Simulation summary

According to r2SCAN meta-GGA, cubic Rb2YPuO6 (Fm-3m) (300 K) has a median free path (heat carriers) of 30 nm, a median speed (heat carriers) of 2.5 km/s and a median lifetime (heat carriers) of 12 ps.
At the r2SCAN meta-GGA level, cubic PtS2 (Fd-3m) (600 K) shows a median free path (heat carriers) of 150 nm, a median speed (heat carriers) of 2.3 km/s and a median lifetime (heat carriers) of 66 ps.
According to r2SCAN meta-GGA, cubic MgCr5Se8 (F-43m) (300 K) has a median free path (heat carriers) of 38 nm, a median speed (heat carriers) of 2.3 km/s and a median lifetime (heat carriers) of 15 ps.
According to r2SCAN+rVV10, CaLaAgTe3 (P21/m) (at 300 K) has a median free path (heat carriers) of 15 nm, a median speed (heat carriers) of 1.5 km/s and a median lifetime (heat carriers) of 11 ps.
According to r2SCAN meta-GGA, tetragonal NdTeF (P4/nmm) (300 K) has a median free path (heat carriers) of 9.8 nm, a median speed (heat carriers) of 2.1 km/s and a median lifetime (heat carriers) of 4.7 ps.
According to r2SCAN+rVV10, BaYAgTe2Se (Cmcm) (at 600 K) has a median free path (heat carriers) of 14 nm, a median speed (heat carriers) of 1.8 km/s and a median lifetime (heat carriers) of 7.5 ps.
According to r2SCAN meta-GGA, trigonal CaSnRuO6 (P-31c) (300 K) has a median free path (heat carriers) of 32 nm, a median speed (heat carriers) of 2.7 km/s and a median lifetime (heat carriers) of 11 ps.
At the r2SCAN meta-GGA level, triclinic Mg4TiN4 (P-1) (300 K) shows a median free path (heat carriers) of 49 nm, a median speed (heat carriers) of 5.0 km/s and a median lifetime (heat carriers) of 8.5 ps.
At the r2SCAN+rVV10 level, ZrTeS2 (P21/m) (at 600 K) shows a median free path (heat carriers) of 25 nm, a median speed (heat carriers) of 2.3 km/s and a median lifetime (heat carriers) of 9.4 ps.
At the r2SCAN+rVV10 level, rhombohedral Ca6N2Te3 (R-3c) (600 K) shows a median free path (heat carriers) of 16 nm, a median speed (heat carriers) of 2.7 km/s and a median lifetime (heat carriers) of 5.2 ps.
According to r2SCAN+rVV10, orthorhombic CsAuS (Cmcm) (300 K) has a median free path (heat carriers) of 8.5 nm, a median speed (heat carriers) of 1.4 km/s and a median lifetime (heat carriers) of 5.9 ps.
At the r2SCAN+rVV10 level, alpha-GeSe (Pnma) (300 K) shows a median free path (heat carriers) of 24 nm, a median speed (heat carriers) of 1.6 km/s and a median lifetime (heat carriers) of 13 ps.
According to r2SCAN+U, monoclinic Ti3O5 (C2/m) (300 K) has a median free path (heat carriers) of 29 nm, a median speed (heat carriers) of 3.8 km/s and a median lifetime (heat carriers) of 6.3 ps.
At the r2SCAN meta-GGA level, orthorhombic Li2SiO3 (Cmc21) (300 K) shows a median free path (heat carriers) of 46 nm, a median speed (heat carriers) of 4.3 km/s and a median lifetime (heat carriers) of 9.6 ps.
At the r2SCAN+rVV10 level, trigonal RbKZn2Sb2 (P-3m1) (300 K) shows a median free path (heat carriers) of 21 nm, a median speed (heat carriers) of 2.1 km/s and a median lifetime (heat carriers) of 11 ps.
According to r2SCAN+rVV10, trigonal Ca3TeSe2 (P-3m1) (600 K) has a median free path (heat carriers) of 16 nm, a median speed (heat carriers) of 2.3 km/s and a median lifetime (heat carriers) of 6.6 ps.